At the r2SCAN+rVV10 level, NiWSb2 in P63/mmc shows an average DOS within approximately ±0.2 eV of the Fermi level of 0.375 states/eV per atom. According to HSE06, V5RuGe2 in P-4m2 has an average DOS within approximately ±0.2 eV of the Fermi level of 0.384 states/eV per atom, a GH of 121.9 GPa, an aggregate Young's modulus Y (VRH) of 310.6 GPa, an elastic tensor component C11 of 409.8 GPa, an elastic tensor component C12 of 146.9 GPa and an elastic tensor component C13 of 119.8 GPa. At the LDA level, Hf3Cu in Pm-3m (remark: doubtful) shows an average DOS within approximately ±0.2 eV of the Fermi level of 1.323 states/eV per atom and a mean Fermi speed of 2.543 10⁵ m/s. According to r²SCAN, BePbSn2As4 in I-4 has an average DOS within approximately ±0.2 eV of the Fermi level of 0.455 states/eV per atom. According to MS1, TiMnTe4 in C2/m (at 8 GPa) has an average DOS within approximately ±0.2 eV of the Fermi level of 0.410 states/eV per atom, a spin polarization around the Fermi energy of 33.96 % and a maximum spin magnetic moment on a single atom of 3.354 Bohr magnetons. According to AM05, V4Cr in R-3m has an average DOS within approximately ±0.2 eV of the Fermi level of 1.399 states/eV per atom. At the r²SCAN level, Hf2Co7 in C2/m shows an average DOS within approximately ±0.2 eV of the Fermi level of 0.993 states/eV per atom, a spin polarization around the Fermi energy of -60.46 % and a maximum spin magnetic moment on a single atom of 1.733 Bohr magnetons. According to HSE06, PrCoSi in P4/nmm (remark: doubtful: the cells may be in different spin or electronic states, so their differences needn't come from the stated change) has an average DOS within approximately ±0.2 eV of the Fermi level of 0.306 states/eV per atom and a spin polarization around the Fermi energy of 24.18 %. According to HSE06, InPd6Te in P4/mmm (+2% uniaxial strain along [110], other dimensions held) has an average DOS within approximately ±0.2 eV of the Fermi level of 0.309 states/eV per atom, a strain-induced change in total energy of 4.138 meV atom⁻¹ and a uniaxial tensile stress (negative in compression) of 3.974 GPa. At the SCAN level, anti-CdCl2-type yttrium hypocarbide (-1.5% biaxial strain in the (10-10) plane) shows an average DOS within approximately ±0.2 eV of the Fermi level of 0.766 states/eV per atom and a mean Fermi speed of 2.241 10⁵ m/s. At the r²SCAN level, In3GeN in Pm-3m (at 12 GPa) shows an average DOS within approximately ±0.2 eV of the Fermi level of 0.174 states/eV per atom. At the AM05 level, Sr2AuPd3Ga4 in P-4m2 shows an average DOS within approximately ±0.2 eV of the Fermi level of 0.526 states/eV per atom.